Computed values

| crystal | method | remark | thermodynamic energy threshold E_thr at 0 K [eV] |
|---|---|---|---|
| the gas-phase ion-pair formation e⁻ + P(O)H → PH⁺ + O⁻ + e⁻ | r²SCAN-D4//ωB97X-D3(BJ) | not checked against measurements | 14.57 |